DFT results

LDA gives a freestanding sheet of ordered Ta0.25Nb0.75S2 (remark: doubtful: it includes the strain energy of another functional's geometry) an energy of mixing from TaS2 and NbS2 as such sheets of -1.247 meV/atom.

PET-OMat-S (machine-learned potential) gives a freestanding sheet of ordered Ta0.5Nb0.5S2 (remark: doubtful: the cell and its end members may not have kept one structure) an energy of mixing from TaS2 and NbS2 as such sheets of -4.541 meV/atom.